{"formula": "Au6ScZr2(100) surface", "sg": "No. 12", "case": "4.3 Å film", "xc": "DFT-HSE06", "calculated band gap [eV]": 0.0}
{"formula": "PtRh2Ru(100) surface", "sg": "No. 119", "case": "3.8 Å film", "xc": "DFT-r2SCAN", "mean distance to the nearest neighbour [Å]": 2.545, "distance between the film's outermost nuclei [Å]": 2.087, "shortest distance between two atoms [Å]": 2.512}
{"formula": "CoNi3Pd3(010) surface", "sg": "No. 44", "case": "8.9 Å film", "xc": "DFT-PBEsol", "density of states within about 0.2 eV of the Fermi level [states/eV per atom]": 1.428, "spin polarisation near the Fermi level [%]": -72.11, "largest spin moment on one atom [μB]": 2.028}
{"formula": "MgSSe2Zn2(100) surface", "sg": "No. 119", "case": "7.9 Å film", "xc": "r2SCAN+SOC", "remark": "doubtful: it includes the strain energy of another functional's geometry", "surface energy [J/m²]": 0.5}
{"formula": "ordered In0.6Ga0.4P0.4As0.6", "sg": "No. 8", "case": "neutral P-on-As antisite (next to 3 Ga and 1 In), 30-atom cell, from the pure elements", "xc": "DFT-PBEsol", "formation energy [eV]": -0.1}
{"formula": "Hf2TiN2", "sg": "C2/m", "case": "(001) surface, 16.9 Å film", "xc": "DFT-PBEsol", "surface energy [J/m²]": 2.5}
{"formula": "Ba2SiSe4", "sg": "Ama2", "case": "neutral Ba vacancy (8-fold site), 28-atom cell", "xc": "DFT-HSE06", "remark": "doubtful: a label or description may not fit the structure that was computed", "calculated widest gap near the Fermi level [eV]": 2.562, "calculated gap between filled and empty levels [eV]": 0.000, "net spin moment of the cell [μB]": 2, "largest spin moment on one atom [μB]": 0.439}
{"formula": "Y2Zr2O7", "sg": "C2/m", "case": "(010) surface, 9.4 Å film", "xc": "DFT-HSE06", "surface energy [J/m²]": 1.3}